Calculated properties

Within PBEsol, TiNb₅W₂Al₄ (I4mm, #107) (+3.6% shear, axes [110] and [001]) is found to have a lowest ω_opt(Γ) (< 0 if imaginary) of 42.46 cm⁻¹.

ordered Sr₀.₈Ba₀.₂S (I4/mmm, #139) (using the Sr₄PbS₅ cell parameters) was studied in PBEsol, where its lowest ω_opt(Γ) (< 0 if imaginary) equals 45.34 cm⁻¹, its mean high-frequency relative permittivity equals 5.015, its static refractive index n(0) averaged over directions equals 2.240 and its optical anisotropy Δn (ne − no) equals -0.004.

Within MACE-MPA-0 (machine-learned potential), lithium gallium disulfide (I4̄2d, #122) is found to have a lowest ω_opt(Γ) (< 0 if imaginary) of 115.0 cm⁻¹.

L12 Pt₃Ga was studied in HSE06, where its lowest ω_opt(Γ) (< 0 if imaginary) equals 99.81 cm⁻¹.